Relaxed structures from a DFT study of these cases:
- an N dangling bond (backed by three Ga) with S in place of the N near the interface of Si3N4 on the polar faces of GaN
- an N dangling bond (backed by three Ga) near the interface of Si3N4 on the polar faces of GaN

They can include metastable forms and reference structures, such as a clean host or a free molecule. Learned potentials proposed many of the starting structures, and made any amorphous part.

A periodic cell (Ga75H20N145SSi50, charge +1, net moment 1 μB), relaxed in r2SCAN:
291
Lattice="11.4786 0 0 -0.4415 11.4701 0 -0.2932 -0.2245 23.9293" pbc="T T T"
N 10.193 1.268 0.438
N 0.03 6.629 0.54
S 7.464 10.411 0.6
N 9.185 4.388 0.68
N 1.674 0.439 0.844
N 6.967 2.037 0.792
N 3.824 2.723 0.836
N 0.76 3.581 0.827
N 6.12 5.003 0.76
N 2.188 8.848 0.827
N 10.607 9.619 0.79
N 4.249 11.105 0.774
N 3.04 5.771 0.856
N 8.329 7.304 0.918
N 5.23 8.051 0.885
Ga 8.734 2.495 1.246
Ga 6.414 0.382 1.428
Ga 0.42 1.713 1.358
Ga 5.663 3.218 1.417
Ga 10.945 4.878 1.416
Ga 4.726 6.25 1.416
Ga 1.778 7.03 1.364
Ga 10.144 7.837 1.352
Ga 0.89 10.177 1.393
Ga 9.436 11.036 1.37
Ga 3.348 0.921 1.464
Ga 2.568 4.09 1.466
Ga 7.85 5.525 1.46
Ga 3.924 9.343 1.496
Ga 6.97 8.474 1.552
N 0.36 1.75 3.339
N 8.796 2.503 3.267
N 10.964 4.834 3.338
N 10.11 7.849 3.313
N 9.251 10.946 3.312
N 6.527 0.204 3.37
N 3.472 0.956 3.41
N 5.645 3.27 3.376
N 2.567 4.007 3.409
N 7.872 5.547 3.381
N 4.81 6.319 3.385
N 1.692 7.092 3.351
N 7.003 8.607 3.442
N 3.913 9.367 3.413
N 0.828 10.126 3.366
Ga 1.681 0.455 3.995
Ga 10.098 1.254 4.005
Ga 7.011 2.005 3.954
Ga 3.895 2.741 4.036
Ga 0.802 3.516 4.004
Ga 9.21 4.267 3.983
Ga 6.098 5.036 4.027
Ga 3.02 5.809 3.988
Ga -0.05 6.601 4.018
Ga 8.359 7.331 4.016
Ga 2.127 8.86 4.027
Ga 10.549 9.639 3.989
Ga 7.459 10.432 3.965
Ga 5.225 8.084 4.06
Ga 4.341 11.16 4.055
N 7.005 1.988 5.925
N 9.213 4.275 5.934
N 10.532 9.646 5.941
N 7.454 10.415 5.927
N 1.686 0.458 5.965
N 10.093 1.228 5.962
N 3.899 2.745 5.985
N 0.808 3.512 5.959
N 6.113 5.034 5.967
N 3.02 5.806 5.952
N -0.066 6.582 5.965
N 8.343 7.345 5.954
N 5.227 8.096 5.99
N 2.131 8.874 5.974
N 4.343 11.161 5.996
Ga 6.562 0.207 6.589
Ga 3.446 0.966 6.622
Ga 0.38 1.733 6.628
Ga 8.76 2.494 6.586
Ga 5.672 3.244 6.592
Ga 2.574 4.025 6.605
Ga 10.977 4.789 6.593
Ga 7.883 5.554 6.563
Ga 4.782 6.3 6.603
Ga 1.711 7.085 6.597
Ga 10.103 7.876 6.601
Ga 7.005 8.629 6.567
Ga 3.895 9.372 6.611
Ga 0.811 10.151 6.624
Ga 9.213 10.911 6.6
N 8.756 2.496 8.539
N 5.665 3.235 8.547
N 10.989 4.789 8.546
N 7.876 5.565 8.501
N 1.716 7.085 8.541
N 6.995 8.628 8.513
N 6.547 0.192 8.553
N 3.444 0.964 8.579
N 0.387 1.727 8.601
N 2.575 4.017 8.566
N 4.785 6.287 8.552
N 10.106 7.902 8.55
N 3.891 9.355 8.551
N 0.816 10.147 8.595
N 9.211 10.908 8.563
Ga 9.201 4.3 9.126
Ga -0.058 6.6 9.138
Ga 8.331 7.355 9.117
Ga 5.234 8.083 9.136
Ga 10.083 1.225 9.191
Ga 6.992 1.974 9.183
Ga 3.896 2.746 9.212
Ga 0.828 3.512 9.24
Ga 6.127 5.017 9.155
Ga 3.011 5.798 9.2
Ga 2.132 8.858 9.22
Ga 7.443 10.396 9.181
Ga 4.319 11.139 9.172
Ga 1.705 0.441 9.284
Ga 10.542 9.678 9.277
N 8.339 7.375 11.034
N 10.06 1.24 11.134
N 9.192 4.338 11.051
N 6.138 4.983 11.113
N -0.065 6.634 11.059
N 5.242 8.043 11.076
N 4.277 11.089 11.111
N 6.99 1.955 11.155
N 3.895 2.749 11.177
N 0.824 3.525 11.246
N 3.003 5.794 11.159
N 2.143 8.827 11.179
N 7.429 10.39 11.151
N 1.714 0.425 11.269
N 10.55 9.739 11.313
Ga 10.952 4.867 11.649
Ga 6.477 0.147 11.709
Ga 8.771 2.561 11.693
Ga 7.87 5.624 11.713
Ga 4.798 6.251 11.702
Ga 10.084 7.897 11.729
Ga 6.995 8.586 11.699
Ga 3.928 9.279 11.745
Ga 5.671 3.213 11.761
Ga 1.667 7.05 11.812
Ga 3.488 0.951 11.863
Ga 0.345 1.706 11.853
Ga 2.604 4.037 11.895
Ga 9.125 10.995 11.862
Ga 0.921 10.098 12.001
H 3.76 1.112 13.443
H 0.201 1.532 13.394
N 6.113 -0.021 13.544
N 8.929 2.948 13.548
N 10.772 5.2 13.581
N 8.062 5.778 13.636
N 4.996 6.101 13.61
N 9.987 7.818 13.629
N 6.973 8.285 13.591
N 1.404 7.095 13.744
N 4.05 8.674 13.743
N 2.981 4.243 13.827
N 9.031 -0.019 13.928
N 5.588 3.124 13.883
H -0.039 4.532 13.996
N 1.549 9.789 13.954
H 6.569 3.362 14.081
Si 9.131 4.57 14.081
H 4.25 9.613 14.123
Si 8.389 7.423 14.154
Si 5.489 7.619 14.202
Si -0.233 6.83 14.263
H 0.448 2.673 14.443
Si 4.608 4.641 14.377
Si 2.378 8.323 14.483
H 9.334 10.958 14.476
Si 5.629 1.309 14.569
Si 6.97 11.149 14.618
Si 8.839 1.701 14.7
N 0.537 3.415 15.144
Si 0.884 10.585 15.243
N 7.265 1.355 15.28
Si 2.135 3.943 15.3
N 1.522 0.798 15.485
N 9.185 4.325 15.748
N 10.663 10.643 15.67
N 4.656 0.482 15.892
N 10.099 1.835 15.896
N 3.321 2.777 15.871
N 5.689 7.648 15.912
N 8.456 7.862 15.861
N 6.583 10.168 15.936
N -0.398 6.786 16.01
N 4.729 4.83 16.099
Si 3.019 1.167 16.25
Si 10.595 3.46 16.172
N 2.799 8.034 16.17
Si -0.108 0.799 16.274
H 9.028 5.117 16.359
N 1.95 5.278 16.404
Si 7.032 8.586 16.47
Si 9.795 7.582 16.897
Si 4.371 7.936 16.905
N 1.279 10.024 16.883
Si 5.274 10.869 16.929
Si 4.562 3.351 16.996
H 6.435 2.058 17.072
Si 3.45 5.407 17.206
Si 0.482 5.758 17.157
Si -0.374 10.193 17.294
N 4.232 9.588 17.519
N 11.071 4.207 17.606
Si 2.497 9.167 17.599
N 5.697 2.353 17.719
H 6.803 6.031 17.819
N 2.589 1.36 17.899
N 10.295 8.91 17.935
N -0.14 0.316 17.995
N 9.387 6.425 18.081
N 4.065 6.702 18.103
N 6.846 0.114 18.19
N 3.49 3.994 18.181
N 7.066 8.768 18.182
H 1.971 0.646 18.264
N 0.594 6.744 18.586
H 8.721 2.133 18.668
Si 7.913 5.98 18.783
Si 2.662 2.723 18.934
Si 7.354 10.357 18.934
Si 10.052 3.878 19.046
N 9.639 2.199 19.1
Si 5.901 1.262 19.165
N 8.345 4.414 19.326
N 2.088 8.849 19.322
Si 10.353 0.678 19.412
Si 10.555 6.503 19.369
N 8.977 10.668 19.487
Si 10.089 9.289 19.64
Si 4.271 6.28 19.831
Si 6.5 8.129 19.76
N 4.954 -0.075 19.94
Si 1.594 7.268 19.939
N 1.293 3.028 19.953
N 3.814 2.293 20.102
N 10.92 4.968 20.068
N 5.413 4.891 20.152
N 7.485 6.834 20.243
N 2.556 5.856 20.257
N 9.886 7.759 20.308
N 4.88 7.916 20.282
N 6.392 2.467 20.372
Si 7.11 4.032 20.434
N 6.644 9.747 20.379
N 2.12 0.327 20.468
Si 1.115 4.652 20.606
N -0.053 9.884 20.593
Si 1.685 10.068 20.564
Si 3.752 0.731 20.783
Si 4.888 3.36 20.758
Si 4.751 9.73 20.796
Si 1.116 1.597 21.043
N 10.981 0.937 21.121
H -0.414 10.697 21.109
Si 8.688 7.34 21.462
H 0.155 8.23 21.517
N 0.693 7.363 21.553
N 3.075 9.876 21.66
N 8.353 0.318 22.087
Si 7.199 10.074 22.074
N 7.354 4.3 22.172
N 0.773 4.828 22.314
N 8.189 8.694 22.31
H 7.545 0.892 22.356
N 4.505 3.634 22.412
N 9.548 6.009 22.355
N 5.436 10.126 22.382
N 4.045 0.937 22.46
Si 9.788 1.264 22.474
N 1.66 2.297 22.528
N 10.114 3.036 22.505
H 5.481 6.116 22.546
Si -0.167 6.233 22.646
Si 8.964 4.387 22.831
Si 5.777 4.724 22.94
Si 3.98 10.815 22.947
Si 3.41 2.405 23.043
Si 0.369 3.353 23.033
H 1.948 8.625 23.734
H 10.225 9.397 23.699
H 7.985 7.252 23.837
H 4.981 7.89 23.795

A periodic cell (Ga75H20N145SSi50, charge +1, net moment 1 μB), relaxed in r2SCAN:
291
Lattice="11.4786 0 0 -0.4415 11.4701 0 -0.2932 -0.2245 23.9293" pbc="T T T"
N 10.202 1.266 0.424
N 0.035 6.625 0.54
S 7.496 10.385 0.56
N 9.188 4.386 0.685
N 1.681 0.431 0.838
N 6.974 2.028 0.782
N 3.827 2.72 0.839
N 0.764 3.581 0.83
N 6.126 4.996 0.762
N 3.045 5.767 0.848
N 2.193 8.843 0.829
N 10.622 9.611 0.778
N 4.25 11.099 0.777
N 8.339 7.287 0.914
N 5.231 8.043 0.876
Ga 8.739 2.488 1.25
Ga 6.418 0.375 1.411
Ga 0.433 1.712 1.358
Ga 5.667 3.209 1.418
Ga 10.95 4.872 1.425
Ga 4.728 6.24 1.422
Ga 1.788 7.024 1.37
Ga 10.161 7.828 1.358
Ga 0.908 10.174 1.413
Ga 9.461 11.039 1.363
Ga 3.351 0.922 1.473
Ga 2.575 4.09 1.473
Ga 7.849 5.504 1.484
Ga 6.969 8.454 1.54
Ga 3.928 9.335 1.5
N 6.54 0.193 3.348
N 0.368 1.747 3.335
N 8.803 2.499 3.262
N 10.969 4.833 3.341
N 10.115 7.849 3.307
N 9.259 10.942 3.296
N 3.48 0.953 3.412
N 5.654 3.263 3.372
N 2.573 4.005 3.411
N 7.878 5.542 3.391
N 4.817 6.315 3.384
N 1.698 7.09 3.351
N 7.012 8.603 3.424
N 3.921 9.363 3.411
N 0.836 10.124 3.372
Ga 1.689 0.455 4.007
Ga 10.106 1.252 4.007
Ga 7.019 1.997 3.955
Ga 3.903 2.739 4.042
Ga 0.809 3.514 4.011
Ga 9.218 4.262 3.994
Ga 6.101 5.029 4.036
Ga 3.026 5.807 3.998
Ga -0.043 6.599 4.025
Ga 8.365 7.329 4.022
Ga 2.136 8.857 4.036
Ga 10.556 9.638 3.995
Ga 7.468 10.426 3.965
Ga 5.233 8.08 4.062
Ga 4.351 11.156 4.055
N 7.012 1.985 5.919
N 9.22 4.274 5.937
N 10.538 9.647 5.94
N 7.462 10.415 5.92
N 1.693 0.459 5.968
N 10.1 1.226 5.958
N 3.906 2.745 5.984
N 0.814 3.513 5.959
N 6.119 5.033 5.968
N 3.027 5.807 5.954
N -0.061 6.584 5.964
N 8.349 7.347 5.953
N 5.237 8.097 5.986
N 2.139 8.876 5.975
N 4.353 11.161 5.991
Ga 6.57 0.206 6.595
Ga 3.455 0.967 6.629
Ga 0.387 1.735 6.638
Ga 8.766 2.493 6.593
Ga 5.679 3.242 6.599
Ga 2.582 4.026 6.613
Ga 10.985 4.79 6.602
Ga 7.889 5.554 6.571
Ga 4.789 6.302 6.61
Ga 1.717 7.087 6.606
Ga 10.109 7.878 6.611
Ga 7.013 8.631 6.576
Ga 3.904 9.373 6.617
Ga 0.818 10.153 6.633
Ga 9.219 10.912 6.607
N 8.762 2.499 8.54
N 5.673 3.238 8.546
N 10.996 4.794 8.548
N 7.884 5.57 8.503
N 1.721 7.091 8.541
N 7.002 8.633 8.515
N 6.555 0.196 8.553
N 3.452 0.968 8.579
N 0.394 1.731 8.603
N 2.582 4.022 8.565
N 4.793 6.293 8.55
N 10.113 7.907 8.553
N 3.898 9.36 8.551
N 0.822 10.152 8.598
N 9.217 10.912 8.564
Ga 9.208 4.304 9.135
Ga -0.051 6.604 9.148
Ga 8.338 7.359 9.127
Ga 5.24 8.087 9.146
Ga 10.089 1.229 9.201
Ga 6.997 1.979 9.194
Ga 3.903 2.753 9.224
Ga 6.133 5.02 9.164
Ga 3.018 5.804 9.208
Ga 2.14 8.862 9.23
Ga 7.449 10.401 9.193
Ga 4.326 11.144 9.181
Ga 1.713 0.446 9.292
Ga 0.837 3.518 9.252
Ga 10.549 9.684 9.289
N 8.346 7.383 11.04
N 10.066 1.246 11.139
N 9.199 4.345 11.056
N 6.144 4.989 11.113
N -0.059 6.64 11.065
N 5.25 8.052 11.08
N 4.282 11.097 11.116
N 6.995 1.962 11.159
N 3.9 2.76 11.176
N 0.83 3.532 11.245
N 3.009 5.807 11.15
N 2.15 8.836 11.183
N 7.433 10.398 11.158
N 1.722 0.433 11.272
N 10.556 9.747 11.319
Ga 6.48 0.157 11.724
Ga 8.775 2.568 11.702
Ga 10.962 4.872 11.658
Ga 7.872 5.629 11.722
Ga 4.801 6.257 11.712
Ga 10.092 7.904 11.739
Ga 7 8.593 11.71
Ga 5.672 3.221 11.78
Ga 1.678 7.054 11.821
Ga 3.936 9.286 11.756
Ga 3.495 0.968 11.869
Ga 0.353 1.715 11.858
Ga 2.607 4.056 11.927
Ga 9.129 11.005 11.874
Ga 0.932 10.108 12.011
H 0.205 1.523 13.395
H 3.778 1.124 13.451
N 6.103 -0.012 13.556
N 8.939 2.954 13.554
N 10.79 5.204 13.589
N 8.08 5.785 13.639
N 5.017 6.108 13.609
N 9.994 7.828 13.638
N 6.983 8.294 13.601
N 1.401 7.127 13.743
N 4.06 8.683 13.75
N 2.957 4.277 13.8
N 9.022 -0.007 13.938
N 5.583 3.135 13.868
H -0.016 4.541 14.006
N 1.568 9.815 13.957
H 6.555 3.381 14.09
Si 9.146 4.577 14.084
H 4.262 9.623 14.128
Si 8.397 7.428 14.157
Si 5.498 7.616 14.204
Si -0.22 6.84 14.264
H 0.445 2.663 14.449
Si 4.563 4.65 14.357
Si 2.383 8.337 14.481
H 9.323 10.968 14.485
Si 5.595 1.324 14.577
Si 6.959 11.167 14.629
Si 8.829 1.714 14.712
N 0.552 3.4 15.152
Si 0.892 10.599 15.246
N 7.252 1.37 15.287
Si 2.177 3.903 15.264
N 1.519 0.806 15.499
N 10.666 10.645 15.673
N 3.37 2.736 15.849
N 9.201 4.33 15.751
N 4.654 0.453 15.913
N 10.093 1.837 15.909
N 5.694 7.653 15.919
N 8.462 7.868 15.869
N -0.389 6.789 16.016
N 6.591 10.177 15.951
N 4.715 4.83 16.091
Si 10.612 3.46 16.17
N 2.801 8.042 16.174
Si -0.104 0.806 16.273
Si 3.018 1.174 16.276
H 9.05 5.125 16.357
N 1.955 5.253 16.396
Si 7.034 8.593 16.469
Si 9.804 7.586 16.894
Si 4.371 7.929 16.906
N 1.283 10.03 16.891
Si 5.267 10.862 16.932
Si 4.54 3.338 16.981
H 6.422 2.053 17.074
Si 0.503 5.75 17.145
Si 3.451 5.392 17.198
Si -0.369 10.198 17.292
N 4.242 9.575 17.543
N 11.071 4.21 17.613
Si 2.504 9.17 17.596
N 5.694 2.355 17.729
H 6.792 6.043 17.819
N 2.581 1.352 17.922
N 10.305 8.911 17.941
N -0.146 0.316 18
N 9.385 6.436 18.086
N 4.061 6.696 18.106
N 6.847 0.109 18.21
N 3.498 4.003 18.2
N 7.072 8.773 18.194
H 2.018 0.618 18.326
H 8.746 2.133 18.618
N 0.603 6.741 18.588
Si 7.91 5.977 18.769
Si 2.665 2.732 18.924
Si 7.37 10.363 18.935
Si 10.054 3.883 19.042
N 9.632 2.204 19.114
Si 5.898 1.269 19.159
N 8.341 4.42 19.328
N 2.087 8.855 19.333
Si 10.357 0.686 19.407
Si 10.564 6.504 19.357
N 8.985 10.673 19.501
Si 10.098 9.299 19.634
Si 4.265 6.268 19.821
Si 6.493 8.137 19.755
Si 1.6 7.27 19.937
N 4.95 -0.086 19.953
N 1.296 3.033 19.961
N 3.811 2.293 20.108
N 10.911 4.975 20.078
N 5.421 4.895 20.172
N 7.475 6.834 20.244
N 2.557 5.861 20.274
N 9.891 7.765 20.313
N 4.88 7.922 20.29
N 6.39 2.462 20.386
Si 7.104 4.029 20.431
N 6.678 9.745 20.401
N 2.116 0.323 20.49
Si 1.117 4.657 20.603
N -0.061 9.885 20.614
Si 1.674 10.067 20.574
Si 3.749 0.739 20.782
Si 4.884 3.362 20.758
Si 4.708 9.715 20.803
Si 1.118 1.605 21.045
N 10.979 0.947 21.127
H -0.417 10.713 21.11
Si 8.699 7.273 21.412
H 0.161 8.24 21.524
N 0.694 7.371 21.561
N 3.055 9.858 21.682
N 8.327 0.374 22.079
Si 7.124 10.193 22.086
N 7.358 4.301 22.174
N 8.092 8.721 22.193
H 7.529 0.998 22.255
N 0.77 4.834 22.315
N 4.504 3.635 22.416
N 9.537 6.028 22.371
N 5.404 10.153 22.379
N 4.033 0.939 22.464
Si 9.794 1.285 22.471
N 1.658 2.303 22.535
N 10.115 3.05 22.508
H 5.491 6.12 22.558
Si -0.15 6.243 22.65
Si 8.958 4.38 22.843
Si 5.776 4.721 22.94
Si 3.406 2.41 23.045
Si 0.375 3.361 23.038
Si 3.942 10.821 22.953
H 1.95 8.622 23.736
H 10.333 9.421 23.687
H 7.981 7.098 23.829
H 4.967 7.871 23.786

A periodic cell (Ga75H20N145SSi50), relaxed in r2SCAN:
291
Lattice="11.4786 0 0 -0.4415 11.4701 0 -0.2932 -0.2245 23.9293" pbc="T T T"
N 10.197 1.267 0.445
N 0.035 6.627 0.543
S 7.468 10.413 0.608
N 9.191 4.387 0.682
N 6.973 2.037 0.801
N 3.829 2.722 0.839
N 0.765 3.58 0.831
N 6.125 5.003 0.76
N 2.193 8.848 0.83
N 10.611 9.619 0.794
N 4.256 11.102 0.778
N 1.679 0.438 0.851
N 3.046 5.771 0.859
N 8.334 7.307 0.919
N 5.236 8.051 0.888
Ga 8.742 2.495 1.247
Ga 6.42 0.381 1.432
Ga 0.425 1.713 1.361
Ga 5.668 3.22 1.417
Ga 10.95 4.879 1.416
Ga 4.733 6.249 1.415
Ga 1.782 7.028 1.364
Ga 10.149 7.836 1.352
Ga 0.895 10.176 1.395
Ga 9.439 11.036 1.374
Ga 3.356 0.92 1.464
Ga 2.574 4.089 1.465
Ga 7.855 5.527 1.457
Ga 3.93 9.342 1.499
Ga 6.977 8.476 1.554
N 0.365 1.751 3.342
N 8.802 2.504 3.271
N 10.97 4.836 3.34
N 10.115 7.851 3.315
N 9.257 10.947 3.318
N 6.531 0.206 3.376
N 3.478 0.956 3.412
N 5.651 3.271 3.377
N 2.572 4.008 3.41
N 7.878 5.549 3.38
N 4.816 6.321 3.385
N 1.698 7.094 3.353
N 7.008 8.608 3.446
N 3.919 9.368 3.415
N 0.833 10.126 3.369
Ga 1.687 0.457 3.997
Ga 10.104 1.256 4.01
Ga 7.016 2.007 3.957
Ga 3.901 2.742 4.037
Ga 0.807 3.518 4.006
Ga 9.215 4.269 3.985
Ga 6.105 5.038 4.028
Ga 3.026 5.81 3.989
Ga -0.045 6.602 4.02
Ga 8.364 7.332 4.018
Ga 2.133 8.861 4.03
Ga 10.555 9.64 3.993
Ga 7.464 10.433 3.969
Ga 5.231 8.085 4.062
Ga 4.346 11.162 4.059
N 7.011 1.99 5.927
N 9.219 4.278 5.936
N 10.537 9.648 5.945
N 7.46 10.418 5.931
N 1.692 0.461 5.967
N 10.099 1.23 5.966
N 3.905 2.747 5.985
N 0.813 3.515 5.96
N 6.119 5.037 5.966
N 3.026 5.809 5.952
N -0.061 6.585 5.966
N 8.349 7.348 5.956
N 5.233 8.099 5.992
N 2.137 8.877 5.976
N 4.349 11.163 5.999
Ga 6.568 0.21 6.595
Ga 3.452 0.969 6.628
Ga 0.386 1.736 6.634
Ga 8.765 2.497 6.592
Ga 5.677 3.247 6.596
Ga 2.58 4.028 6.608
Ga 10.983 4.791 6.598
Ga 7.888 5.557 6.568
Ga 4.788 6.303 6.606
Ga 1.717 7.088 6.601
Ga 10.109 7.879 6.608
Ga 7.011 8.632 6.573
Ga 3.901 9.375 6.617
Ga 0.817 10.154 6.63
Ga 9.218 10.913 6.607
N 8.761 2.5 8.541
N 5.671 3.239 8.546
N 10.995 4.793 8.547
N 7.883 5.569 8.503
N 4.792 6.292 8.55
N 1.721 7.091 8.54
N 7.001 8.632 8.516
N 6.553 0.196 8.556
N 3.45 0.969 8.58
N 0.393 1.73 8.603
N 2.581 4.022 8.564
N 10.112 7.907 8.554
N 3.897 9.36 8.553
N 0.821 10.151 8.598
N 9.217 10.911 8.567
Ga 9.208 4.304 9.134
Ga -0.051 6.603 9.145
Ga 8.337 7.358 9.125
Ga 5.239 8.086 9.144
Ga 10.088 1.229 9.199
Ga 6.996 1.98 9.192
Ga 3.901 2.753 9.222
Ga 0.837 3.517 9.249
Ga 6.132 5.02 9.163
Ga 3.017 5.803 9.206
Ga 2.139 8.861 9.229
Ga 7.447 10.4 9.192
Ga 4.324 11.144 9.18
Ga 1.711 0.445 9.29
Ga 10.548 9.683 9.289
N 8.346 7.379 11.038
N 10.065 1.243 11.137
N 9.199 4.343 11.055
N 6.144 4.986 11.112
N 3.009 5.804 11.149
N -0.058 6.637 11.062
N 5.249 8.049 11.078
N 4.281 11.095 11.115
N 6.995 1.961 11.158
N 3.899 2.758 11.175
N 0.83 3.528 11.244
N 2.15 8.834 11.183
N 7.432 10.396 11.158
N 1.72 0.429 11.268
N 10.556 9.744 11.32
Ga 6.479 0.156 11.723
Ga 8.775 2.565 11.701
Ga 10.962 4.869 11.659
Ga 7.873 5.626 11.722
Ga 4.8 6.254 11.712
Ga 10.092 7.899 11.738
Ga 7 8.589 11.709
Ga 5.671 3.218 11.782
Ga 1.678 7.052 11.821
Ga 3.936 9.284 11.757
Ga 3.492 0.965 11.869
Ga 0.353 1.711 11.856
Ga 2.607 4.053 11.928
Ga 9.128 11.001 11.876
Ga 0.932 10.104 12.015
H 3.755 1.113 13.447
H 0.206 1.513 13.392
N 6.105 -0.01 13.554
N 8.944 2.949 13.552
N 10.793 5.199 13.587
N 8.082 5.777 13.638
N 5.016 6.102 13.607
N 9.996 7.82 13.635
N 6.984 8.284 13.596
N 1.402 7.123 13.741
N 4.061 8.679 13.746
N 2.957 4.272 13.799
N 9.026 -0.014 13.935
N 5.584 3.13 13.867
H -0.016 4.533 14.007
N 1.568 9.81 13.957
H 6.556 3.378 14.089
Si 9.149 4.571 14.085
H 4.263 9.616 14.131
Si 8.399 7.422 14.158
Si 5.499 7.61 14.204
Si -0.218 6.834 14.267
H 0.45 2.651 14.449
Si 4.562 4.646 14.359
Si 2.385 8.331 14.484
H 9.327 10.962 14.485
Si 5.604 1.321 14.586
Si 6.962 11.162 14.628
Si 8.836 1.708 14.712
N 0.553 3.394 15.145
N 7.26 1.365 15.285
Si 2.177 3.897 15.265
Si 0.892 10.591 15.251
N 1.52 0.798 15.502
N 9.204 4.32 15.75
N 10.667 10.636 15.674
N 3.371 2.729 15.845
N 4.659 0.448 15.91
N 10.1 1.828 15.904
N 5.696 7.646 15.915
N 8.465 7.858 15.865
N 6.591 10.168 15.941
N -0.388 6.78 16.014
N 4.713 4.823 16.089
Si 10.616 3.451 16.17
N 2.805 8.034 16.169
Si -0.103 0.795 16.282
Si 3.02 1.167 16.278
H 9.048 5.107 16.366
N 1.954 5.247 16.392
Si 7.038 8.585 16.469
Si 9.804 7.574 16.899
Si 4.374 7.92 16.907
N 1.284 10.018 16.89
Si 5.274 10.855 16.935
Si 4.539 3.331 16.982
H 6.426 2.052 17.076
Si 3.448 5.385 17.2
Si 0.502 5.74 17.15
Si -0.369 10.186 17.297
N 4.243 9.569 17.535
N 11.076 4.197 17.61
Si 2.505 9.159 17.601
N 5.693 2.35 17.726
H 6.809 6.025 17.82
N 2.588 1.346 17.924
N 10.303 8.901 17.939
N -0.145 0.305 18.001
N 9.392 6.417 18.081
N 4.06 6.688 18.101
N 6.851 0.106 18.197
N 3.494 3.993 18.195
N 7.075 8.763 18.183
H 2.04 0.606 18.337
N 0.604 6.731 18.585
H 8.729 2.125 18.663
Si 7.918 5.974 18.784
Si 2.667 2.724 18.933
Si 7.359 10.349 18.936
Si 10.057 3.871 19.046
N 9.64 2.191 19.111
Si 5.906 1.261 19.16
N 8.348 4.408 19.329
N 2.091 8.842 19.329
Si 10.355 0.669 19.415
Si 10.563 6.494 19.364
N 8.981 10.658 19.497
Si 10.095 9.28 19.643
Si 4.272 6.267 19.824
Si 6.503 8.119 19.756
N 4.956 -0.078 19.946
Si 1.6 7.26 19.94
N 1.293 3.022 19.96
N 3.803 2.293 20.122
N 10.922 4.962 20.072
N 5.421 4.888 20.169
N 7.491 6.829 20.243
N 2.56 5.851 20.27
N 9.897 7.748 20.309
N 4.884 7.907 20.28
N 6.393 2.462 20.377
Si 7.109 4.029 20.434
N 6.646 9.737 20.38
N 2.125 0.315 20.492
Si 1.12 4.646 20.606
N -0.048 9.877 20.599
Si 1.69 10.058 20.575
Si 3.757 0.73 20.788
Si 4.889 3.356 20.758
Si 4.758 9.721 20.796
Si 1.122 1.593 21.046
N 10.986 0.932 21.127
H -0.408 10.693 21.112
Si 8.693 7.339 21.459
H 0.157 8.224 21.52
N 0.7 7.36 21.562
N 3.083 9.863 21.67
N 8.361 0.307 22.092
Si 7.21 10.057 22.069
N 7.36 4.294 22.175
N 0.776 4.823 22.317
N 8.198 8.682 22.321
H 7.55 0.879 22.355
N 4.511 3.63 22.418
N 9.553 6.003 22.359
N 5.446 10.115 22.386
N 4.053 0.93 22.469
Si 9.793 1.258 22.471
N 1.664 2.292 22.536
N 10.118 3.03 22.511
H 5.488 6.117 22.552
Si -0.163 6.229 22.643
Si 8.969 4.385 22.83
Si 5.782 4.722 22.935
Si 3.99 10.807 22.947
Si 3.417 2.401 23.042
Si 0.374 3.349 23.035
H 1.953 8.625 23.736
H 10.224 9.396 23.703
H 7.993 7.27 23.837
H 4.989 7.894 23.798
